DFT-HSE06 run on LaNi7O12 (Im-3), at 6 GPa finished: theoretical E_gap = 0.00 eV